transition-state theory on rev-vdW-DF2//r²SCAN+rVV10 gives bis(ethylcyclopentadienyl)ruthenium adsorbed on a full inhibitor layer of methanesulfonic acid (bound by MeSO3H + OH* → CH3SO3* + H2O; 0.7 per nm²) on SiOCH model surface of methylated a-SiO2 (2.8 Si-CH3/nm², 1.4 OH/nm²) (1.45 nm² cell, gas at 10 Pa) (remark: not checked against measurements; one patch of a glass that a learned potential made; the slab may have a lower form; with estimated vibrations) a log10 of the equilibrium fractional coverage by the intact molecule at 250 °C, ignoring reactions of -9.5.